[r²SCAN molecular dynamics] initially bare amorphous HfO2, then modified (O replaced by 2 F: 7.5 per nm²), recoil ejection of HfF5 from the surface, kick along the outward normal to the group HfF5 as a whole with ligands that it shared with its neighbours, which has 2 Hf-F and 4 F-Hf bonds to the surface and whose Hf lies 1.82 Å below the highest atom, 1.19 nm² cell at 0 K, one trajectory after a recoil of 16.5 eV (remark: may be off, as the trajectory didn't conserve energy well; a learned potential made the glass): magnetic moment within the HfF5's atomic spheres (at 144.4 fs) = 0.00 μB, magnetic moment within the HfF5's atomic spheres (at 170.65 fs) = 0.00 μB, magnetic moment within the HfF5's atomic spheres (at 196.11 fs) = 0.00 μB, magnetic moment within the HfF5's atomic spheres (at 224.36 fs) = 0.00 μB